Calculated properties

[r²SCAN] vanadium tantalum niobium sulfide V₂TaNbS₈ [Immm, No. 71] (remark: doubtful: it includes the strain energy of another functional's geometry): excess enthalpy over a mechanical mixture of Cmmm VNbS₄ and Cmmm VTaS₄ = 16.16 meV/atom